Simulation summary

When substitutional Hg on the Au site (Hg_Au) in orthorhombic Au2Ag7Sn3 (space group Amm2) (substituted fraction x = 1/6) is calculated with DFT-PBEsol, the lattice constant a is 9.425 Å, the mean distance from the doped site to its 12 nearest neighbours is 3.062 Å and the change in volume per atom is 1.074 %.

When Zn3CdSe8 (space group R-3) is calculated with DFT-PBEsol, the longitudinal speed of sound in a polycrystal is 4.078 km/s, the transverse speed of sound in a polycrystal is 2.093 km/s and the elastic Debye temperature is 252.3 K.